First-principles data

| compound | symmetry | functional | result |
|---|---|---|---|
| CeLiP4O12 | C2/c, No. 15 | r2SCAN+U | average Li Bader charge 0.91 e; average Ce Bader charge 2.37 e; average P Bader charge 3.88 e; average O Bader charge -1.57 e |
| C4H20I8N2O4Sb2 | P2_1/c, No. 14 | r2SCAN+rVV10 | average N Bader charge -1.13 e; average H Bader charge 0.38 e; average Sb Bader charge 1.04 e; average C Bader charge 0.27 e; average O Bader charge -1.22 e; average I Bader charge -0.45 e |
| Sc-Rh-Sn compound Sc5Rh6Sn | Cmmm, No. 65 | r2SCAN | average Sc Bader charge 1.58 e; average Rh Bader charge -1.37 e; average Sn Bader charge 0.33 e |
| In3Sn2 | R-3m | r2SCAN | average In Bader charge 0.03 e; average Sn Bader charge -0.04 e |
| sodium actinium oxide (NaAcO2) | I4_1/amd, No. 141 | r2SCAN | average Na Bader charge 0.86 e; average Ac Bader charge 2.18 e; average O Bader charge -1.52 e |
| AlB2-type HfB2 | P6/mmm, No. 191 | r2SCAN | average Hf Bader charge 1.68 e; average B Bader charge -0.84 e |
| Y-Mg-Al compound Y6MgAl3 | P2_1/m, No. 11 | r2SCAN | average Y Bader charge 1.10 e; average Mg Bader charge -0.80 e; average Al Bader charge -1.93 e |
| Y3Pt7Ga4 | C2/m | r2SCAN | average Y Bader charge 1.82 e; average Pt Bader charge -1.03 e; average Ga Bader charge 0.43 e |
| Ta-W-Ga compound Ta2WGa2 | P4/mbm, No. 127 | r2SCAN | average Ta Bader charge 1.00 e; average W Bader charge -0.22 e; average Ga Bader charge -0.89 e |
| zinc gallium vanadium oxide (ZnGaVO4) | C2/m, No. 12 | r2SCAN+U | average Zn Bader charge 1.34 e; average Ga Bader charge 1.98 e; average V Bader charge 1.94 e; average O Bader charge -1.31 e |
| yttrium manganese aluminum sulfide (Y3MnAlS7) | P6_3, No. 173 | r2SCAN | average Y Bader charge 2.06 e; average Mn Bader charge 1.20 e; average Al Bader charge 2.36 e; average S Bader charge -1.39 e |
| yttrium zirconium nickel arsenide (Y5Zr3Ni16As12) | P-62m, No. 189 | r2SCAN | average Y Bader charge 1.74 e; average Zr Bader charge 1.64 e; average Ni Bader charge -0.18 e; average As Bader charge -0.89 e |
| AgC3O5N5 | P2_1/c, No. 14 | r2SCAN | average Ag Bader charge 0.81 e; average C Bader charge 0.88 e; average O Bader charge -0.48 e; average N Bader charge -0.21 e |
| SrAuZn2Sn | I4mm | r2SCAN | average Sr Bader charge 1.42 e; average Au Bader charge -1.14 e; average Zn Bader charge 0.13 e; average Sn Bader charge -0.55 e |
| calcium manganese nitride (CaMnN3) | Cmcm, No. 63 | r2SCAN | average Ca Bader charge 1.56 e; average Mn Bader charge 1.34 e; average N Bader charge -0.97 e |
| holmium rhenium carbide (Ho2ReC2) | Pnma, No. 62 | r2SCAN | average Ho Bader charge 1.64 e; average Re Bader charge 0.09 e; average C Bader charge -1.68 e |